First-principles data

VRh [P4/mmm, No. 123], cobalt incorporated on the rhodium sublattice, 1 out of 16 by r2SCAN => substitution energy E_sub 0.81 eV
WRh2 [I41/amd], (101) surface, 7.6 Å film by HSE06 => WF 4.58 eV
iron monosilicide [Pm-3m, No. 221], titanium incorporated on the silicon sublattice, 1 out of 16 by r2SCAN (remark: doubtful: the average over energy may be far from the value at the Fermi level itself, and can even change the other way) => density of states N(E) averaged over approximately EF ± 0.4 eV 0.475 states/eV per atom
TiSi2C3 [Imm2, No. 44] by HSE06 => mean atomic volume 11.2 Å^3/atom
TcCl3 [R-3m], Ru substituting for Tc, 1 in 6 by PBE0-1/3 => M_tot per cell 1 Bohr magnetons
Zr2VPdN [P4/mmm], C substituting for N, 1 in 6 by r2SCAN (remark: doubtful: the cells may be in different spin or electronic states, so their differences needn't come from the stated change) => cell length a 4.495 Å, length of lattice vector c 3.899 Å, mean distance between the dopant and its 2 nearest neighbours 1.958 Å, ΔV_atom/V_atom 1.508 %
Fe2RhPd9 [P4/mmm, No. 123], neutral palladium on the rhodium site, 48 atoms per supercell by r2SCAN => density of states N(E) averaged over approximately EF ± 0.4 eV 0.868 states/eV per atom, spin polarisation near the Fermi level -44.78 %, M_tot per cell 43.49 Bohr magnetons, largest local magnetic moment (spin contribution) 3.594 Bohr magnetons
Cs2ThH2S4 (1 1 0) surface [P-1, No. 2], slab thickness = 9.8 Å by r²SCAN+SOC (remark: doubtful: it includes the strain energy of another functional's geometry) => surface energy per unit area 0.35 J m-2
Ru3CoNiAl5 [P4mm], (110) surface, 6.3 Å film by HSE06 => WF 4.80 eV
CrCo3, (0001)-oriented slab, thickness of about 8 Å, with substitution of the outermost Co by Ir by LDA => density of states N(E) averaged over approximately EF ± 0.2 eV 1.206 states/eV per atom
RhPt4Al5 [P4/m, No. 83] by r²SCAN-L => density of states N(E) averaged over approximately EF ± 0.2 eV 0.344 states/eV per atom
Cs5AuAs2 [R-3m, No. 166] by PET-OMAD-S (machine-learned potential) => enthalpy of formation -0.42 eV per atom
Ta2NbVN4 (11-20) surface [P-6m2, No. 187], slab thickness = 7.2 Å by HSE06 (remark: doubtful) => magnetic moment per atom 0.10 Bohr magnetons per atom
Ca3Au8Sn3 [P-1], neutral O interstitial, 28-atom cell by HSE06 => density of states N(E) averaged over approximately EF ± 0.4 eV 0.304 states/eV per atom
La2Pd3CuAl4 [P-4m2, No. 115] by r2SCAN => density of states N(E) averaged over approximately EF ± 0.4 eV 0.684 states/eV per atom
Sc3NiCu2 [Cmmm, No. 65], neutral scandium on the copper site, 24 atoms per supercell, pure elements as reference by r2SCAN => formation energy 1.73 eV
In3Ga2N5 [Cm, No. 8], neutral native nitrogen interstitial, 30 atoms per supercell, pure elements as reference by r²SCAN+D3(BJ) (remark: doubtful: it includes the strain energy of another functional's geometry) => formation energy 3.27 eV
BaInAlTe4 [P4/nbm, No. 125] by r2SCAN => enthalpy of formation -1.04 eV per atom
PtNi3GeSi3 [R3, No. 146], neutral platinum-site vacancy, 32 atoms per supercell by PBEsol => density of states N(E) averaged over approximately EF ± 0.4 eV 0.423 states/eV per atom
LaIrIn4 [Pmma, No. 51], neutral iridium-site vacancy, 24 atoms per supercell, pure elements as reference by r2SCAN => formation energy 1.46 eV
LaAgGeTe3 [P21/m, No. 11], neutral tellurium-site vacancy (next to 1 Ag, 2 Ge and 3 La), 24 atoms per supercell by r2SCAN => average displacement of first-nearest-neighbor atoms away from the defect site -0.269 Å, max. displacement of host atoms 1.147 Å
Mn6B2Si [Immm, No. 71], neutral silicon-site vacancy (10-fold site), 36 atoms per supercell, pure elements as reference by r2SCAN (remark: doubtful: the cells may be in different spin or electronic states, so their differences needn't come from the stated change) => formation energy -3.12 eV
MgSc3Fe8 [R3m, No. 160], neutral magnesium on the scandium site (next to 12 Fe, 1 Mg and 3 Sc), 36 atoms per supercell by r²SCAN+rVV10 => density of states N(E) averaged over approximately EF ± 0.4 eV 0.789 states/eV per atom, spin polarisation near the Fermi level -52.95 %, M_tot per cell 49.03 Bohr magnetons, largest local magnetic moment (spin contribution) 2.635 Bohr magnetons
W2Mo5CrN8 [P3m1, No. 156], carbon incorporated on the nitrogen sublattice (site 5 of 8), 4.17% C doping by HSE06 => density of states N(E) averaged over approximately EF ± 0.4 eV 0.335 states/eV per atom